DFT results

At the r²SCAN+rVV10 level, the reaction Hf(NH3)2* + 4 F* → Hf vacancy + HfF4(NH3)2(g) at a top Hf atom (originally bonded to 6 F) on HfF4(100) (1.52 nm² cell) (remark: not checked against measurements) shows a desorption energy of the etch product of 4.54 eV. At the r²SCAN+rVV10 level, H2S adsorbed on hydroxylated tetragonal SrTiO3(001), SrO-ended, with 3.3 OH that bridge two Sr and 3.3 lattice OH per nm² (coverage 0.83 per nm², intact) (remark: the real surface's reconstruction is left out; the surface is metastable, as it has a lower form; at best metastable, as a reacted form is lower in r2SCAN+rVV10) shows a net Bader charge on the adsorbate of -0.09 e and a vacuum level shift on adsorption of 0.13 eV. At the GGA-PBEsol level, wurtzite Al0.67Sc0.33N co-doped with Ca on 8.33% of cation sites and O on 8.33% of anion sites (stress-free, one quasi-random Al28Sc16Ca4N44O4 cell) (remark: the same calculation in r2SCAN+rVV10 missed its lab check) shows an optical permittivity perpendicular to c of 5.38 and an optical permittivity along c of 5.58. At the transition-state theory on optB88-vdW//r²SCAN+rVV10 level, the reaction Ru(EtCp)2 → C14H17Ru* + H* (by C-H scission, on the surface's metal atoms; Ru(EtCp)2 = bis(ethylcyclopentadienyl)ruthenium) on O-precovered Ru(0001) (θ = 0.25 ML, hcp hollows, 2×2 structure) (1.01 nm² cell, gas at 10 Pa) (remark: r2SCAN+rVV10 missed its lab check on sticking probabilities; crowded by its periodic images) shows a Arrhenius activation energy of the reaction from the adsorbed state (250 °C) of 0.32 eV and a log10 of the rate constant of the reaction from the adsorbed state in s⁻¹ (250 °C) of 10.6.